Computed values

Task: estimate the HSE06 on r2SCAN geometries result for an O atom (bonded to 2 In and 2 Ga; 3.39 Å from the defect) at an O vacancy (charge 0; the missing O was bonded to 2 In and 1 Ga; nearest metals In at 1.5 Å, In at 2.0 Å, Ga at 2.9 Å, Ga at 3.2 Å and In at 3.2 Å) in amorphous InGaZnO4 of low density (5.53 g/cm³) (remark: such values missed their lab check; a learned potential made the glass; the sign means little, as η is near 1).
Answer: ¹⁷O quadrupole coupling constant (C_Q) 2.92 MHz